Formula & Symmetry & Case & Functional & Calculated band gap [eV] \\
\hline
trigonal CN$_{2}$Ta$_{2}$Ti & P3m1 & - & HSE06 & 0.00 \\
δ-tungsten mononitride & P$\bar{6}$m2 & +1.5% shear strain between [0001] and [1-100] & WC & 0.00 \\
orthorhombic Al$_{3}$Cu$_{5}$ & Cmmm & - & rMS-RPBEl & 0.00 \\
tetragonal KLi$_{2}$NaS$_{2}$ & P4mm & - & PBEsol & 2.74 \\
hexagonal CoNbP & P$\bar{6}$2m & - & r2SCAN & 0.00 \\
orthorhombic GeHf$_{3}$O$_{8}$ & Pmmm & - & r2SCAN+rVV10 & 2.26 \\
LiNbO2 & P63/mmc & +3% uniaxial strain along [11-20], other dimensions held & optPBE-vdW & 1.37 \\
tetragonal AuCuIn$_{4}$ & I422 & - & LDA & 0.00 \\